Calculated properties

We ran PBEsol on a single adatom of Ru on Cu(100) with one quarter of its top-layer sites taken by Al (remark: the same calculation in r2SCAN+rVV10 missed its lab check on metal adatoms; the added element's arrangement is assumed) and found that its adatom binding energy relative to the free atom (negative = bound) is -4.936 eV.